Simulation summary

Formula & Theory & Height of Zn above the clean surface's top atoms [Å] & Displacement of Zn from the lattice site [Å] & Distance from Zn to the nearest Ni [Å] & Bader charge of Zn [e] & Change in the slab's magnetic moment [μB] & Largest displacement of a host atom [Å] \\
\hline
substitutional Zn at a lattice site 5.2 Å below the ferromagnetic Ni(100) surface & rev-vdW-DF2 & -5.17 & 0.02 & 2.48 & 0.28 & -1.6 & 0.05 \\